crystal  space group  system  method  remark  result
(10-10) hR24-tungsten triboride surface  R-3m  6.0 Å thick film  DFT-HSE06  -  electronic DOS in a window of about ±0.2 eV centered on the Fermi energy 0.265 states/eV per atom
(010) ScZr7 surface  Immm  9.8 Å thick film  DFT-r2SCAN  -  electronic DOS in a window of about ±0.2 eV centered on the Fermi energy 1.142 states/eV per atom
YZrP2  R-3m  -  rev-vdW-DF2  -  electronic DOS in a window of about ±0.2 eV centered on the Fermi energy 0.399 states/eV per atom; Fermi-surface average of vF 6.113 10⁵ m/s
V8Cr  I4/mmm  (101) surface, 11.1 Å film  HISS  -  electronic DOS in a window of about ±0.2 eV centered on the Fermi energy 0.897 states/eV per atom
(101) LaRhAsF surface  P4/nmm  10.9 Å thick film  HISS  doubtful: the average over energy may be far from the value at the Fermi level itself, and can even change the other way  electronic DOS in a window of about ±0.2 eV centered on the Fermi energy 0.188 states/eV per atom
(110) IrPtNi3Al5 surface  P4mm  8.2 Å thick film  HSEsol  -  electronic DOS in a window of about ±0.2 eV centered on the Fermi energy 0.330 states/eV per atom
RhO2 (rhodium dioxide)  Pa-3  (111) slab, 8.3 Å thick film  r2SCAN+D3(BJ)-ATM  -  electronic DOS in a window of about ±0.2 eV centered on the Fermi energy 0.760 states/eV per atom
(110) Sc5NiAg4 surface  P4/mmm  6.9 Å thick film  DFT-r2SCAN  -  electronic DOS in a window of about ±0.2 eV centered on the Fermi energy 0.934 states/eV per atom
ScAuAg  -  (100)-oriented slab, around 9 angstroms thick, outermost silver swapped out for palladium  DFT-r2SCAN  -  electronic DOS in a window of about ±0.2 eV centered on the Fermi energy 0.676 states/eV per atom
NiTeS  P3m1  -  LDA (VWN)  -  electronic DOS in a window of about ±0.2 eV centered on the Fermi energy 0.460 states/eV per atom; Fermi-surface average of vF 5.036 10⁵ m/s
(0001) Ni3AuSb8 surface  R-3  10.9 Å thick film  DFT-PBEsol  -  electronic DOS in a window of about ±0.2 eV centered on the Fermi energy 0.547 states/eV per atom
(010) FePd5 surface  Cmmm  11.4 Å thick film  DFT-HSE06  -  electronic DOS in a window of about ±0.2 eV centered on the Fermi energy 0.446 states/eV per atom; spin polarization around the Fermi energy -67.44 %; highest spin moment of any atom 3.844 μ_B